Simulation summary

formula  space group  theory  result
TlSnCl3  Cmcm  r2SCAN+rVV10  hole effective mass along the c axis 0.36 m_e; hole eff. mass (a direction) 0.84 m_e; hole effective mass along the b axis 1.6 m_e
C6H15SSb  P31c, No. 159  r2SCAN+rVV10  effective hole mass parallel to the ab plane 27 m_e; hole effective mass along the c axis 15 m_e
AlMo4S8  R3m, No. 160  r2SCAN  effective hole mass parallel to the ab plane 4.6 m_e; hole effective mass along the c axis 4.8 m_e
KPbInF6  Imma  r2SCAN  hole eff. mass (a direction) 1.3 m_e; hole effective mass along the b axis 10 m_e